- monoclinic Ba₂(PO₄)I [P2₁/c, #14]: r2SCAN + spin-orbit coupling magnitude of the valence-band spin splitting 0.00 meV, coefficient α of the SOC-induced valence-band spin splitting 0.00 eV Å, spin-orbit-induced spin splitting in the conduction band 0.00 meV, CB spin-splitting coefficient α 0.00 eV Å
- tetragonal Cs₂PbBr₂Cl₄ [I4/mmm, #139]: r2SCAN + spin-orbit coupling magnitude of the valence-band spin splitting 0.00 meV, coefficient α of the SOC-induced valence-band spin splitting 0.00 eV Å, spin-orbit-induced spin splitting in the conduction band 0.00 meV, CB spin-splitting coefficient α 0.00 eV Å
- monoclinic C₁₀H₁₂N₆O [C2/c, #15]: r2SCAN + spin-orbit coupling magnitude of the valence-band spin splitting 0.00 meV, coefficient α of the SOC-induced valence-band spin splitting 0.00 eV Å, spin-orbit-induced spin splitting in the conduction band 0.00 meV, CB spin-splitting coefficient α 0.00 eV Å
- monoclinic Pb₃(XeF₂)₁₁(PF₆)₆ [C2/m, #12]: r2SCAN + spin-orbit coupling magnitude of the valence-band spin splitting 0.00 meV, coefficient α of the SOC-induced valence-band spin splitting 0.00 eV Å, spin-orbit-induced spin splitting in the conduction band 0.00 meV, CB spin-splitting coefficient α 0.00 eV Å